DFT results

compound	space group	system	functional	remark	result
Pd2AsSe(001) slab	No. 14	d_slab = 11.4 Å	HSE06 hybrid DFT	-	work function Φ 5.1 eV
PdNb2S6	C2/m	-	rev-vdW-DF2	-	DOS near EF (about ±0.2 eV) 0.161 states/eV per atom
barium niobium oxide BaNb5O8	No. 83	neutral vacant Nb site (4-fold site), relative to the pure elements, supercell of 28 atoms	SevenNet-l3i5 (machine-learned potential)	-	E_form 3.7 eV
Al7P6As	Imm2	-	r2SCAN meta-GGA	-	calculated largest energy gap near the Fermi level 1.747 eV; calculated gap between the highest occupied and lowest unoccupied levels 1.747 eV
RuAl6 intermetallic	No. 63	substitutional Pb on the Al site (site 3 of 3), substitution level 1/24	GGA-PBEsol	-	substitutional energy 1.8 eV
magnesium nickel silicide MgNiSi	No. 139	substitutional Ge on the Si site, substitution level 1/10	r2SCAN+rVV10+SOC	doubtful: it includes the strain energy of another functional's geometry	substitutional energy 0.1 eV
ZrTaCSn	No. 164	substitutional O on the C site (next to 6 Zr), substitution level 1/8	MS-PBEl	doubtful: it includes the strain energy of another functional's geometry	substitutional energy -2.5 eV
SnSrTeO6(11-20) slab	No. 149	d_slab = 5.3 Å	GGA-PBEsol	-	electron affinity (EA) 4.3 eV
BaMgTe2O7	Ama2	La substituting for Ba, 1 in 4	PET-OMat-S (machine-learned potential)	-	substitutional energy -1.3 eV
Nb7V intermetallic	No. 139	substitutional Zr on the vanadium site, substitution level 1/4	BEEF-vdW	-	substitutional energy 0.2 eV
LiRh4ZnGa2 intermetallic	No. 123	-	PBEsol+DMFT	-	largest long-lived d-shell local moment in the paramagnetic state 0.060 μB; maximum instantaneous local moment of a d shell 1.134 μB; mass enhancement m*/m 1.138
strontium monogermanide	-	film with its surfaces parallel to the (001) planes, roughly 10 Å in thickness, outermost Sr sites occupied by Ba	r2SCAN meta-GGA	-	DOS near EF (about ±0.2 eV) 0.435 states/eV per atom
Sn2GeSi2	C2/m	P substituting for Ge, 1 in 6	SOGGA11	doubtful: it includes the strain energy of another functional's geometry	substitutional energy 0.0 eV
hafnium tantalum tin selenide HfTaSnSe6	No. 8	2D sheet, thickness 1 layer	r2SCAN+D3(BJ)	-	formation energy -0.8 eV/atom
MnK2GeF6	No. 148	-	PBEsol+DMFT	-	largest long-lived d-shell local moment in the paramagnetic state 4.900 μB; maximum instantaneous local moment of a d shell 4.910 μB
Mg6CrNiO8	P4/mmm	neutral O vacancy (next to 1 Cr, 4 Mg and 1 Ni), 32-atom cell, from the pure elements	r2SCAN+rVV10	-	E_form 6.0 eV